At the MACE-MPA-0 (machine-learned potential) level, Ti4ZnInC2 (P-6m2) shows a C44 of 68.24 GPa, a Hill-averaged Poisson ratio of 0.274, a speed of sound (longitudinal, polycrystalline) of 6.393 km/s, a S-wave velocity of the polycrystalline material of 3.568 km/s and a Debye temperature from elastic constants of 484.0 K.
According to SevenNet-l3i5 (machine-learned potential), tetragonal Y3RuZn2 (P4/mmm) has a C44 of 24.95 GPa, a Hill-averaged Poisson ratio of 0.359, a speed of sound (longitudinal, polycrystalline) of 4.325 km/s, a S-wave velocity of the polycrystalline material of 2.030 km/s and a Debye temperature from elastic constants of 243.4 K.
According to DFT-LDA, tetragonal ZnTl2Se4 (I-42m) has a C44 of 25.41 GPa, a Hill-averaged Poisson ratio of 0.294, a speed of sound (longitudinal, polycrystalline) of 2.886 km/s, a S-wave velocity of the polycrystalline material of 1.560 km/s and a Debye temperature from elastic constants of 173.1 K.
According to PET-OMAD-S (machine-learned potential), SrMgCu2Cd2 (P-3m1) has a C44 of 18.86 GPa, a Hill-averaged Poisson ratio of 0.321, a speed of sound (longitudinal, polycrystalline) of 3.360 km/s, a S-wave velocity of the polycrystalline material of 1.724 km/s and a Debye temperature from elastic constants of 207.0 K.
At the MACE-MPA-0 (machine-learned potential) level, Zn2Ni3As (R-3m) shows a C44 of 52.38 GPa, a Hill-averaged Poisson ratio of 0.326, a speed of sound (longitudinal, polycrystalline) of 4.840 km/s, a S-wave velocity of the polycrystalline material of 2.459 km/s and a Debye temperature from elastic constants of 348.3 K.
At the PET-OMat-S (machine-learned potential) level, tetragonal Ti2Ta2N3 (I4/mmm) shows a C44 of 140.1 GPa, a Hill-averaged Poisson ratio of 0.261, a speed of sound (longitudinal, polycrystalline) of 6.835 km/s, a S-wave velocity of the polycrystalline material of 3.890 km/s and a Debye temperature from elastic constants of 572.5 K.
According to SevenNet-0 (machine-learned potential), tetragonal ScNaF4 (P4/mmm) has a C44 of 20.69 GPa, a Hill-averaged Poisson ratio of 0.286, a speed of sound (longitudinal, polycrystalline) of 6.276 km/s, a S-wave velocity of the polycrystalline material of 3.437 km/s and a Debye temperature from elastic constants of 497.9 K.
According to PET-MAD-S 1.6 (machine-learned potential), tetragonal LaZnGa2Al4 (P4/mmm) has a C44 of 40.71 GPa, a Hill-averaged Poisson ratio of 0.293, a speed of sound (longitudinal, polycrystalline) of 5.161 km/s, a S-wave velocity of the polycrystalline material of 2.792 km/s and a Debye temperature from elastic constants of 347.9 K.
According to PET-OMAD-S (machine-learned potential), MgLa2HfO6 (R-3) has a C44 of 59.61 GPa, a Hill-averaged Poisson ratio of 0.262, a speed of sound (longitudinal, polycrystalline) of 5.253 km/s, a S-wave velocity of the polycrystalline material of 2.984 km/s and a Debye temperature from elastic constants of 417.9 K.
According to r2SCAN meta-GGA, cubic MgSc2Al (Fm-3m) has a C44 of 80.49 GPa, a Hill-averaged Poisson ratio of 0.224, a speed of sound (longitudinal, polycrystalline) of 6.785 km/s, a S-wave velocity of the polycrystalline material of 4.049 km/s and a Debye temperature from elastic constants of 485.2 K.
At the GGA-PBEsol level, rhombohedral CsRb2CeCl6 (R3) shows a C44 of 5.33 GPa, a maximum atom-resolved spin moment of 0.975 μB, a Hill-averaged Poisson ratio of 0.359, a speed of sound (longitudinal, polycrystalline) of 2.623 km/s, a S-wave velocity of the polycrystalline material of 1.231 km/s and a Debye temperature from elastic constants of 122.3 K.
According to PET-OMAD-S (machine-learned potential), Cd2AgAlTe4 (I-42m) has a C44 of 21.87 GPa, a Hill-averaged Poisson ratio of 0.340, a speed of sound (longitudinal, polycrystalline) of 3.410 km/s, a S-wave velocity of the polycrystalline material of 1.680 km/s and a Debye temperature from elastic constants of 176.8 K.
According to PET-OMAD-S (machine-learned potential), rhombohedral Zr3C2 (R-3c) has a C44 of 82.34 GPa, a Hill-averaged Poisson ratio of 0.288, a speed of sound (longitudinal, polycrystalline) of 6.414 km/s, a S-wave velocity of the polycrystalline material of 3.502 km/s and a Debye temperature from elastic constants of 470.7 K.
At the PET-OMAD-S+D3(BJ) (machine-learned potential) level, rhombohedral CsRb2Au3P2 (R-3m) shows a C44 of 13.09 GPa, a Hill-averaged Poisson ratio of 0.324, a speed of sound (longitudinal, polycrystalline) of 2.528 km/s, a S-wave velocity of the polycrystalline material of 1.291 km/s and a Debye temperature from elastic constants of 144.7 K.
At the PET-OMAD-S (machine-learned potential) level, In2Al3AsBi4 (R3m) shows a C44 of 17.38 GPa, a Hill-averaged Poisson ratio of 0.304, a speed of sound (longitudinal, polycrystalline) of 3.242 km/s, a S-wave velocity of the polycrystalline material of 1.719 km/s and a Debye temperature from elastic constants of 179.7 K.
According to DFT-LDA, CsTlPb2Cl6 (R3) (remark: doubtful: it relaxed to a cell whose proportions differ from the given one's by over 8%) has a C44 of 1.51 GPa.